Calculated properties

Formula	Space group	Theory	Elastic shear modulus [GPa]	Young's modulus E [GPa]	Poisson coefficient	D_calc [g/cm^3]	Bulk modulus −V(∂P/∂V) [GPa]	A^U
Sc4GaSe2S	P2/m	r²SCAN	51.1	127	0.25	4.57	83.2	0.77
CuNiCa₂	P2₁/m, monoclinic	r²SCAN	23.1	58.8	0.27	3.74	42.9	0.34